Computed values

| Formula | Functional | Remark | Result |
|---|---|---|---|
| W3Mg gate on a-Al2O3 | DFT-r2SCAN | a learned potential made the glass | work function Φ of the detached electrode 3.470 eV; unrelaxed W_sep 1.987 J/m^2 |
| Sb (0001)/4H-type SiC (11−20) interface | r²SCAN+rVV10 | - | interface spacing 2.14 Å |